First-principles data

polar orthorhombic (Pca21) Hf0.5Zr0.5O2 with Ga on 12.5% of the cation sites and compensating vacancies on 3.12% of the O sites, (111) thin film under 0% epitaxial strain, equal biaxial, one Hf14Zr14Ga4O62 SQS supercell, single-domain, Cartesian 1 along the longest lattice vector of the polar cell, 3 along +P with fluorite as the zero of polarization by PBEsol (remark: not checked against measurements) => d33,eff of a clamped film along the film normal -2.81 pm/V
polar orthorhombic (Pca21) HfO2 with La on 6.25% of the cation sites and compensating vacancies on 1.56% of the O sites, (111) film at +1% biaxial strain, one quasi-random Hf30La2O63 cell, single domain, axis 1 the long one and 3 along the polarization as counted from fluorite by r2SCAN (remark: not checked against measurements) => d33,eff of a clamped film along the film normal -2.75 pm/V
Ce-doped polar orthorhombic Hf0.5Zr0.5O2 (Pca2₁) with Ce on 6.25% of cation sites, (111) thin film under +1% epitaxial strain, equal biaxial, one Hf15Zr15Ce2O64 SQS supercell, single-domain, Cartesian 1 along the longest lattice vector of the polar cell, 3 along +P with fluorite as the zero of polarization by LDA (remark: not checked against measurements) => d33,eff of a clamped film along the film normal -1.61 pm/V
Ce-doped polar orthorhombic HfO2 (Pca2₁) with Ce on 6.25% of cation sites, (111) thin film under -2% epitaxial strain, equal biaxial, one Hf30Ce2O64 SQS supercell, single-domain, Cartesian 1 along the longest lattice vector of the polar cell, 3 along +P with fluorite as the zero of polarization by LDA (remark: not checked against measurements) => d33,eff of a clamped film along the film normal -2.74 pm/V
polar orthorhombic (Pca21) ZrO2 with Bi on 18.8% of the cation sites and compensating vacancies on 4.69% of the O sites, stress-free, one Zr26Bi6O61 SQS, monodomain, 1 = long axis, 3 = polarization direction with fluorite as the nonpolar reference by r²SCAN+rVV10 (remark: not checked against measurements; a more distorted form of the stress-free polar phase is lower) => d33,f with in-plane substrate clamping, along c -4.87 pm/V
wurtzite GaN with Ca on 16.7% of the cation sites and Hf on 16.7% of the cation sites, (0001) film at -2% biaxial strain, one quasi-random Ga32Ca8Hf8N48 cell, single domain by r2SCAN (remark: the same calculation in r2SCAN+rVV10 missed its lab check) => d33,eff of a clamped film along the film normal 3.03 pm/V
polar orthorhombic (Pca21) HfO2 with Sr on 3.12% of the cation sites and compensating vacancies on 1.56% of the O sites, (001) thin film under -2% epitaxial strain, equal biaxial, one Hf31SrO63 SQS supercell, single-domain, Cartesian 1 along the longest lattice vector of the polar cell, 3 along +P with fluorite as the zero of polarization by r2SCAN (remark: not checked against measurements) => d33,eff of a clamped film along the film normal -1.67 pm/V
wurtzite AlN with Sc on 25% of the cation sites, (0001) film at -1% biaxial strain, one quasi-random Al36Sc12N48 cell, single domain by LDA (remark: not checked against measurements) => d33,eff of a clamped film along the film normal 8.34 pm/V
wurtzite AlN with Zn on 16.7% of the cation sites and Si on 16.7% of the cation sites, (0001) film at +3% biaxial strain, one quasi-random Al32Zn8Si8N48 cell, single domain by r2SCAN (remark: the same calculation in r2SCAN+rVV10 missed its lab check) => d33,eff of a clamped film along the film normal 5.46 pm/V
polar orthorhombic (Pca21) Hf0.5Zr0.5O2 with Y on 6.25% of the cation sites and compensating vacancies on 1.56% of the O sites, (001) film at -1% biaxial strain, one quasi-random Hf15Zr15Y2O63 cell, single domain, axis 1 the long one and 3 along the polarization as counted from fluorite by PBEsol (remark: not checked against measurements) => d33,eff of a clamped film along the film normal -2.80 pm/V
polar orthorhombic (Pca21) ZrO2 with Al on 6.25% of the cation sites and Ta on 6.25% of the cation sites, (001) film at -2% biaxial strain, one quasi-random Zr28Al2Ta2O64 cell, single domain, axis 1 the long one and 3 along the polarization as counted from fluorite by r²SCAN+rVV10 (remark: not checked against measurements; functionals disagree widely) => d33,eff of a clamped film along the film normal -2.32 pm/V
polar orthorhombic (Pca21) HfO2 with Sc on 12.5% of the cation sites and compensating vacancies on 3.12% of the O sites, (111) thin film under -2% epitaxial strain, equal biaxial, one Hf28Sc4O62 SQS supercell, single-domain, Cartesian 1 along the longest lattice vector of the polar cell, 3 along +P with fluorite as the zero of polarization by r²SCAN+rVV10 (remark: not checked against measurements) => d33,eff of a clamped film along the film normal -3.49 pm/V
polar orthorhombic (Pca21) Hf0.5Zr0.5O2, (111) film at +2% biaxial strain, one quasi-random Hf16Zr16O64 cell, single domain, axis 1 the long one and 3 along the polarization as counted from fluorite by r²SCAN+rVV10 (remark: not checked against measurements) => d33,eff of a clamped film along the film normal -1.32 pm/V
wurtzite AlN with Lu on 8.33% of the cation sites, (0001) film at -2% biaxial strain, one quasi-random Al44Lu4N48 cell, single domain by LDA (remark: the same calculation in r2SCAN+rVV10 missed its lab check) => d33,eff of a clamped film along the film normal 3.74 pm/V
polar orthorhombic (Pca21) ZrO2 with Sr on 3.12% of the cation sites and compensating vacancies on 1.56% of the O sites, (001) thin film under -2% epitaxial strain, equal biaxial, one Zr31SrO63 SQS supercell, single-domain, Cartesian 1 along the longest lattice vector of the polar cell, 3 along +P with fluorite as the zero of polarization by r²SCAN+rVV10 (remark: not checked against measurements; functionals disagree widely) => d33,eff of a clamped film along the film normal -2.74 pm/V
wurtzite AlN doped with Si (6.25% of cation sites), charge-compensated by cation vacancies (2.08% of cation sites), (0001) film, +1% biaxial strain, one Al44Si3N48 SQS, single-domain by PBEsol (remark: the same calculation in r2SCAN+rVV10 missed its lab check) => d33,eff of a clamped film along the film normal 5.71 pm/V